First-principles data

Within AM05, LiAs3O8 (C2/m) (remark: doubtful: it includes the strain energy of another functional's geometry) is found to have a formation energy of -1.14 eV/atom.

Within r²SCAN, Fe₄IrCoSi₂ (No. 115) is found to have a formation energy of -0.35 eV/atom.

Within optB88-vdW, Ge₃S₅Te (No. 156) (remark: doubtful: it includes the strain energy of another functional's geometry) is found to have a formation energy of -0.26 eV/atom.

Within GGA-PBEsol, Na₃Ag₃Zn₂NiO₆ (No. 157) is found to have a formation energy of -0.79 eV/atom.

Within GGA-PBEsol, PtCo₃Al₄ (No. 123) is found to have a formation energy of -0.70 eV/atom.

Within PET-OMat-S (machine-learned potential), Zr2Ti2Hg (Cmmm) is found to have a formation energy of -0.02 eV/atom.

MgCd₃SeTe₃ (No. 160) was studied in GGA-PBEsol, where its formation energy equals -0.55 eV/atom.

NbPtAg₃Pd (No. 12) was studied in GGA-PBEsol, where its formation energy equals -0.08 eV/atom.

Within MACE-MPA-0 (machine-learned potential), Ru₂Co₄Ni (No. 160) is found to have a formation energy of 0.16 eV/atom.

Hg₅S₃SeTe (No. 160) was studied in GGA-PBEsol, where its formation energy equals -0.06 eV/atom.

Within r²SCAN, Fe₂CoAlC (No. 123) (remark: doubtful) is found to have a formation energy of -0.05 eV/atom.

Within r²SCAN, MnPdP (No. 189) (remark: not the ground state) is found to have a formation energy of -0.55 eV/atom.

HfMoVS₆ (No. 149) was studied in vdW-DF-C09, where its formation energy equals -1.25 eV/atom.

Within GGA-PBEsol, LiBrF6 (R-3m) is found to have a formation energy of -1.38 eV/atom.

Ni2Au3CuSn6 (P-31c) was studied in r²SCAN, where its formation energy equals -0.16 eV/atom.

Si₂Ge₃C (No. 8) was studied in GGA-PBEsol, where its formation energy equals 0.21 eV/atom.

PbCd₂HgSe₄ (No. 40) was studied in r²SCAN, where its formation energy equals -0.52 eV/atom.

SnGeSc₄Se₈ (No. 160) was studied in AM05 (remark: doubtful: it includes the strain energy of another functional's geometry), where its formation energy equals -1.20 eV/atom.

Within BEEF-vdW, Ta₂W₃Ge (No. 65) is found to have a formation energy of 0.07 eV/atom.

NbW₃Co₈ (No. 115) was studied in HSE (remark: doubtful: it includes the strain energy of another functional's geometry), where its formation energy equals 0.07 eV/atom.

Cd₂Sn₂SiO₈ (No. 12) was studied in r²SCAN, where its formation energy equals -1.74 eV/atom.

Within TPSS, CdBiSeS (No. 160) (remark: doubtful: it includes the strain energy of another functional's geometry) is found to have a formation energy of -0.31 eV/atom.

TiSnPtS₆ (No. 163) was studied in MS-PBEl (remark: doubtful: it includes the strain energy of another functional's geometry), where its formation energy equals -0.59 eV/atom.

Within HSE, Pd₈Tl (No. 139) (remark: doubtful: it includes the strain energy of another functional's geometry) is found to have a formation energy of -0.19 eV/atom.